Q: What does SCAN give for AlGaS2F2 in Pm (remark: doubtful: it includes the strain energy of another functional's geometry)?
A: The energy relative to the composition-weighted average of GaSF and AlSF in their P3m1 forms is 0.416 meV/atom.